We ran r2SCAN on Cl diffusion along the Σ13 (431)[-111] symmetric tilt grain boundary in fcc Cu (remark: this method missed its lab check) and found that its migration barrier of the Cl_Cu–V_Cu complex in the [-111] direction is 1.24 eV, its migration barrier of the Cl_Cu–V_Cu complex in the [2-57] direction is 1.24 eV and its Em of the Cl interstitial/interstitialcy along [2-57] is 1.62 eV.